Simulation summary

We ran r²SCAN+rVV10 on tetrakis(dimethylamido)molybdenum adsorbed on bare ruthenium(0001) (1.01 nm² cell) (remark: crowded by its periodic images) and found that its d_min(Mo_molecule–Ru_surface) is 2.57 Å, its d_min(N_molecule–Ru_surface) is 2.13 Å, its maximum relative elongation of the molecule's Mo–N bonds on adsorption is 10 % and its q_Bader of the adsorbed molecule is -0.12 e.